Simulation summary

r2SCAN gives HfZr2Co3 (P-3m1) (remark: doubtful) a ΔHf of -0.4 eV per atom.

When Ba2SiO4 (Pnma) is measured, the formation enthalpy is -2287.8 kJ/mol (298 K). r2SCAN+D4 gives Ba2SiO4 (P21/m) a ΔHf of -3.2 eV per atom.